Formula	System	Method	Remark	Frozen-ion piezoelectric stress coefficient e33 [C/m²]	e33, ionic part [C/m²]	C33 (clamped-ion) [GPa]
Ca/W co-substituted Pca2₁ HfO₂ (Ca on 6.25% of cation sites, W on 6.25% of cation sites)	fully relaxed, one Hf₂₈Ca₂W₂O₆₄ special quasirandom structure (SQS), single-domain, x_1 along the long axis and x_3 along P, with P referenced to fluorite	r2SCAN+rVV10	-	0.61	-2.07	449
Sr/Nb co-substituted Pca2₁ Hf₀.₅Zr₀.₅O₂ (Sr on 6.25% of cation sites, Nb on 12.5% of cation sites)	fully relaxed, one Hf₁₃Zr₁₃Nb₄Sr₂O₆₄ special quasirandom structure (SQS), single-domain, x_1 along the long axis and x_3 along P, with P referenced to fluorite	r2SCAN+rVV10	-	0.61	-1.87	434
Si-alloyed polar Pca2₁ Hf₀.₂₅Zr₀.₇₅O₂ with Si on 6.25% of cation sites	fully relaxed, one Zr₂₃Hf₇Si₂O₆₄ special quasirandom structure (SQS), single-domain, x_1 along the long axis and x_3 along P, with P referenced to fluorite	r2SCAN+rVV10	a more distorted form of the stress-free polar phase is lower	0.54	-2.62	448
wurtzite ZnO in which Li replaces 4.17% of the cations and 2.08% of the O sites are left vacant for charge compensation	σ = 0, monodomain, single SQS configuration, Zn₄₆Li₂O₄₇	r2SCAN+rVV10	-	-0.62	1.90	297